First-principles data

Formula & Symmetry & Functional & Result \\
\hline
Pd6ZnSb2 & P-62m & r2SCAN meta-GGA & Pd 4d orbital occupancy per atom 9.4; Pd 4d-band center vs. E$_F$ (occupied states) -2.89 eV; Zn 3d orbital occupancy per atom 10; Zn 3d-band center vs. E$_F$ (occupied states) -6.90 eV; Sb 5s orbital occupancy per atom 1.6; Sb 5s-band center vs. E$_F$ (occupied states) -10.17 eV \\
Ba2LuCmO6 & Fm-3m & r2SCAN meta-GGA & Ba 5p orbital occupancy per atom 5.9; Ba 5p-band center vs. E$_F$ (occupied states) -12.07 eV; Lu 5d orbital occupancy per atom 1.3; Lu 5d-band center vs. E$_F$ (occupied states) -3.38 eV; Lu 4f orbital occupancy per atom 13.9; Lu 4f-band center vs. E$_F$ (occupied states) -2.55 eV \\